According to harmonic transition-state theory on RPBE//rev-vdW-DF2, cyclo[C(CHCH2)CHCHCHCH]_ads → cyclo[C(CHCH)CHCHCHCH]_ads + H_ads at the ruthenium (0001) surface has a log10 of the forward rate constant in s⁻¹ at 200 °C of 8.9, a log10 of the forward rate constant in s⁻¹ at 300 °C of 9.6, a log10 of the forward rate constant in s⁻¹ at 400 °C of 10.2 and a log10 of the backward rate constant in site⁻¹ s⁻¹ at 300 °C and unit coverages of 7.8.
According to harmonic transition-state theory on rev-vdW-DF2, the reaction cyclo[C(CHCH3)CHCHCHCH]* → cyclo[C(CHCH2)CHCHCHCH]* + H* on Mo(110) (remark: this method missed its lab check on barriers) has a log10 of the forward rate constant in s⁻¹ at 200 °C of 10.6, a log10 of the forward rate constant in s⁻¹ at 300 °C of 11.0, a log10 of the forward rate constant in s⁻¹ at 400 °C of 11.3, a log10 of the backward rate constant in site⁻¹ s⁻¹ at 300 °C and unit coverages of 3.7 and a log10 γ at 300 °C, γ = reaction probability per gas-surface collision of 0.0.
At the harmonic transition-state theory on RPBE//rev-vdW-DF2 level, the dissociation of adsorbed CH3OH into adsorbed CH2OH and H on Cl-precovered Rh(111) (7.0 Cl atoms per nm²) (supercell area of 1.01 nm²) (remark: the reactant is unbound in this method, so this means little) shows a log10 of the forward rate constant in s⁻¹ at 200 °C of 1.6, a log10 of the forward rate constant in s⁻¹ at 300 °C of 3.6 and a log10 of the forward rate constant in s⁻¹ at 400 °C of 4.9.